| crystal | space group | method | lattice constant a [Å] | b [Å] | c lattice constant [Å] | calculated density [g/cm^3] | average nearest-neighbor distance ⟨dNN⟩ [Å] | interaxial angle β in the conventional cell [degrees] |
|---|---|---|---|---|---|---|---|---|
| CuCrTe4 | P2/m | r2SCAN | 5.644 | 3.969 | 7.239 | 6.411 | 2.655 | 91.26 |